Calculated properties

Crystal & Symmetry & Case & Method & Remark & Isotropic hfcc a(³¹P) [MHz] & Axial hyperfine parameter b of phosphorus-31 (with A∥ = a + 2b) [MHz] \\
\hline
zinc-blende GaP & F-43m & Zn on Ga's site next to a vacancy of P, charge +1, spin 1/2, about C3v symmetry, nucleus: P with 4 Ga at 2.36 Å, 5.79 Å from the atom with the most spin, mean of 6 alike & HSE & this charge is never the stable one; the isotropic part lacks core polarization & 16.0 & 1.29 \\
zinc-blende InP & F-43m & S on P's site next to a vacancy of In, charge 0, spin 1, about Cs symmetry, nucleus: P with 4 In at 2.56 to 2.57 Å, 4.07 Å from the atom with the most spin, mean of 2 alike & r2SCAN on HSE06 geometries & the ground state is unsure; the isotropic part lacks core polarization & 20.0 & 8.34 \\
hafnon (HfSiO4) & - & (P_Si–F_O) defect complex, charge +1, spin 1/2, about Cs symmetry, nucleus: P with 3 O at 1.54 Å, part of the defect and with the most spin & PBEsol on HSE06 geometries & this charge is never the stable one; the isotropic part lacks core polarization; in a test radical the isotropic part was over 25% off the all-electron value & 2330 & 152 \\